crystal & system & functional & remark & result \\
\hline
glassy TiO$_{2}$ & one triplet O2 molecule & r²SCAN on r²SCAN+rVV10 geometries & not checked against measurements; a learned potential made the glass; the search can miss sites where the gas takes an electron or reacts; in some cells what the saddle joins is unconfirmed, or the gas is partly an ion, which semilocal DFT favours, or some of the gas's spin passes to the glass, or the barrier is only a lower bound for its path, or a lower path may be missing, or the top is approximate, as no saddle converged & median E$_{a}$ for permeation (highest transition state on the easiest route through the glass vs. the free gas, n = 5 cells) 3.53 eV; activation energy for diffusion, from the most stable site to the top of the easiest path through the glass (median of 5 cells) 2.50 eV \\
amorphous GeO2 & one He atom, at one cell's bottleneck, in a ring of 7 Ge and 7 O atoms, centred 2.27 Å from the nearest atom of the undisturbed glass, closest contact He to O 2.55 Å & PBE0-D3(BJ) on r²SCAN+rVV10 geometries & not checked against measurements; a learned potential made the glass & E$_{TS}$ − E$_{gas}$ for permeation (TS: highest point of the easiest path through the glass, gas: free-gas reference state) 0.11 eV; E$_{TS}$ − E$_{min}$ for diffusion (TS: highest point of the easiest path through the glass, min: lowest-energy site) 0.14 eV \\
glassy Al$_{2}$SiO$_{5}$ & one Kr atom, at one cell's bottleneck, in a ring of 5 Al, 1 Si and 6 O atoms, centred 1.09 Å from the nearest atom of the undisturbed glass, closest contact Kr to Al 2.42 Å & r²SCAN+rVV10 & not checked against measurements; a learned potential made the glass; bonds of the glass change & E$_{TS}$ − E$_{gas}$ for permeation (TS: highest point of the easiest path through the glass, gas: free-gas reference state) 5.31 eV; ZPE correction to the permeation barrier 0.02 eV \\
amorphous ZrSiO4 & one Ne atom, at one cell's bottleneck, in a ring of 2 Zr, 3 Si and 5 O atoms, centred 1.86 Å from the nearest atom of the undisturbed glass, closest contact Ne to O 2.29 Å & PBE0-D3(BJ) on r²SCAN+rVV10 geometries & not checked against measurements; a learned potential made the glass & E$_{TS}$ − E$_{gas}$ for permeation (TS: highest point of the easiest path through the glass, gas: free-gas reference state) 1.25 eV; E$_{TS}$ − E$_{min}$ for diffusion (TS: highest point of the easiest path through the glass, min: lowest-energy site) 1.20 eV \\
amorphous TiSi2O6 & one Xe atom, at one cell's bottleneck, in a ring of 3 Ti, 6 Si and 9 O atoms, centred 1.66 Å from the nearest atom of the undisturbed glass, closest contact Xe to Ti 2.81 Å & r²SCAN+rVV10 & not checked against measurements; a learned potential made the glass & E$_{TS}$ − E$_{gas}$ for permeation (TS: highest point of the easiest path through the glass, gas: free-gas reference state) 2.25 eV; E$_{TS}$ − E$_{min}$ for diffusion (TS: highest point of the easiest path through the glass, min: lowest-energy site) 2.50 eV; ZPE correction to the permeation barrier 0.01 eV \\
glassy SiO$_{2}$ & one NH3 molecule, at one cell's bottleneck, in a ring of 11 Si and 11 O atoms, centred 2.2 Å from the nearest atom of the undisturbed glass, closest contact H to O 2.10 Å & r²SCAN+rVV10 & not checked against measurements; a learned potential made the glass; a lower path may be missing & E$_{TS}$ − E$_{gas}$ for permeation (TS: highest point of the easiest path through the glass, gas: free-gas reference state) 0.43 eV; E$_{TS}$ − E$_{min}$ for diffusion (TS: highest point of the easiest path through the glass, min: lowest-energy site) 1.18 eV; ZPE correction to the permeation barrier 0.11 eV \\
amorphous Hf2Si2O5N2 & one N2 molecule & r²SCAN+rVV10 & not checked against measurements; a learned potential made the glass; for the intact gas, which may also react with the glass; in some cells the barrier is only a lower bound for its path, or the gas is partly an ion, which semilocal DFT favours & median E$_{a}$ for permeation (highest transition state on the easiest route through the glass vs. the free gas, n = 5 cells) 2.65 eV; permeation barrier including zero-point energy, from the gas phase to the top of the easiest path through the glass (median over 5 cells) 2.72 eV; activation energy for diffusion, from the most stable site to the top of the easiest path through the glass (median of 5 cells) 2.64 eV; diffusion barrier height ΔE‡ + ΔZPE (highest point of the easiest path through the glass minus the lowest site, median of 5 cells) 2.63 eV \\
glassy Na$_{2}$Si$_{2}$O$_{5}$ & one He atom, at one cell's bottleneck, in a ring of 1 Na, 5 Si and 6 O atoms, centred 1.51 Å from the nearest atom of the undisturbed glass, closest contact He to Na 2.01 Å & r²SCAN on r²SCAN+rVV10 geometries & not checked against measurements; a learned potential made the glass; the top is approximate, as no saddle converged & E$_{TS}$ − E$_{gas}$ for permeation (TS: highest point of the easiest path through the glass, gas: free-gas reference state) 0.68 eV; E$_{TS}$ − E$_{min}$ for diffusion (TS: highest point of the easiest path through the glass, min: lowest-energy site) 0.62 eV \\
amorphous LaAlO3 & one Ne atom, at one cell's bottleneck, in a ring of 2 Al, 2 La and 4 O atoms, centred 1.82 Å from the nearest atom of the undisturbed glass, closest contact Ne to O 2.22 Å & PBE0-D3(BJ) on r²SCAN+rVV10 geometries & not checked against measurements; a learned potential made the glass & E$_{TS}$ − E$_{gas}$ for permeation (TS: highest point of the easiest path through the glass, gas: free-gas reference state) 1.81 eV; E$_{TS}$ − E$_{min}$ for diffusion (TS: highest point of the easiest path through the glass, min: lowest-energy site) 1.57 eV \\
organosilicate glass (SiCOH) with CH2 as a quarter of its bridges (modelled as Si32C16O48H32) & one HF molecule, at one cell's bottleneck, in a ring of 8 Si, 2 C and 6 O atoms, centred 2.17 Å from the nearest atom of the undisturbed glass, closest contact H to O 1.57 Å & rev-vdW-DF2 on r²SCAN+rVV10 geometries & not checked against measurements; the glass is a bond-switching model & E$_{TS}$ − E$_{gas}$ for permeation (TS: highest point of the easiest path through the glass, gas: free-gas reference state) 0.10 eV; E$_{TS}$ − E$_{min}$ for diffusion (TS: highest point of the easiest path through the glass, min: lowest-energy site) 0.57 eV \\
amorphous SiO$_{2}$ network averaging 1/6 OH group per Si atom (model stoichiometry Si$_{36}$O$_{75}$H$_{6}$) & one CO2 molecule, at one cell's bottleneck, in a ring of 11 Si and 11 O atoms, centred 1.91 Å from the nearest atom of the undisturbed glass, closest contact O to H 2.18 Å & r²SCAN on r²SCAN+rVV10 geometries & not checked against measurements; the glass is a bond-switching model & E$_{TS}$ − E$_{gas}$ for permeation (TS: highest point of the easiest path through the glass, gas: free-gas reference state) 1.26 eV; E$_{TS}$ − E$_{min}$ for diffusion (TS: highest point of the easiest path through the glass, min: lowest-energy site) 1.32 eV \\
amorphous Ta3N5 & one He atom, at one cell's bottleneck, in a ring of 5 Ta and 5 N atoms, centred 1.65 Å from the nearest atom of the undisturbed glass, closest contact He to Ta 2.02 Å & r²SCAN on r²SCAN+rVV10 geometries & not checked against measurements; a learned potential made the glass; bonds of the glass change & E$_{TS}$ − E$_{gas}$ for permeation (TS: highest point of the easiest path through the glass, gas: free-gas reference state) 1.81 eV; E$_{TS}$ − E$_{min}$ for diffusion (TS: highest point of the easiest path through the glass, min: lowest-energy site) 1.62 eV \\
hydrogenated silicon-rich silicon nitride (SRN, a-SiN:H, H atomic fraction 13%) represented by Si$_{52}$N$_{56}$H$_{16}$ & one N2 molecule, diffusion bottleneck in a single cell, its center 1.81 Å from the closest atom of the guest-free glass, closest contact d(N···N) = 2.21 Å & r²SCAN on r²SCAN+rVV10 geometries & not checked against measurements; the glass is a bond-switching model; for the intact gas, which may also react with the glass; the gas reacts beyond the saddle; the gas is partly an ion, which semilocal DFT favours & E$_{TS}$ − E$_{gas}$ for permeation (TS: highest point of the easiest path through the glass, gas: free-gas reference state) 4.62 eV; E$_{TS}$ − E$_{min}$ for diffusion (TS: highest point of the easiest path through the glass, min: lowest-energy site) 4.51 eV \\